DFT results

BEEF-vdW run on B2 cobalt monosilicide finished: density of states within about 0.4 eV of the Fermi level = 0.655 states/eV per atom, spin polarisation near the Fermi level = -45.62 %, largest spin moment on one atom = 0.583 μB
PBEsol run on AgRh8W3 (space group P1), close pair finished: density of states within about 0.4 eV of the Fermi level = 0.704 states/eV per atom, interaction energy of the pair (negative for attraction) = -0.121 eV
r²SCAN run on Cr3GaN (space group R-3m), Hg(Ga) defect, 1 in 7 finished: density of states within about 0.4 eV of the Fermi level = 0.937 states/eV per atom
r²SCAN run on Nb2Ru3V3 (space group Cmmm) finished: density of states within about 0.4 eV of the Fermi level = 0.902 states/eV per atom
r²SCAN run on gray antimony (Sb), Mg(Sb) defect, 1 in 32 finished: density of states within about 0.4 eV of the Fermi level = 0.198 states/eV per atom
r²SCAN run on In2B2As3Sb (space group Cm), neutral In vacancy (next to 2 As and 2 Sb), 48-atom cell finished: density of states within about 0.4 eV of the Fermi level = 0.067 states/eV per atom
BEEF-vdW run on CoIr2Ti4 (space group R-3m) finished: density of states within about 0.4 eV of the Fermi level = 0.887 states/eV per atom, spin polarisation near the Fermi level = 19.29 %, largest spin moment on one atom = 0.845 μB
r²SCAN run on Au4In3Sb (space group I4/mmm), neutral Au vacancy (next to 5 In and 1 Sb), 32-atom cell (remark: doubtful) finished: density of states within about 0.4 eV of the Fermi level = 0.332 states/eV per atom
r²SCAN+rVV10 run on Ni5Pt3 (space group Cmmm), neutral V(Pt) defect (next to 10 Ni and 2 Pt), 32-atom cell finished: density of states within about 0.4 eV of the Fermi level = 0.996 states/eV per atom, spin polarisation near the Fermi level = -62.59 %, net spin moment of the cell = 21.54 μB, largest spin moment on one atom = 0.985 μB
optPBE-vdW run on Pd2SSeTe2, Cl(Se) defect in a sheet, 1 in 4 finished: density of states within about 0.4 eV of the Fermi level = 0.467 states/eV per atom
SOGGA run on ZrNi6Ge6 (space group P-31m), Al substituting for Ge (site 2 of 3), 1 in 18 finished: density of states within about 0.4 eV of the Fermi level = 0.642 states/eV per atom
OFR2 run on Hf2Mo3Si (space group P63/mmc) finished: density of states within about 0.4 eV of the Fermi level = 0.716 states/eV per atom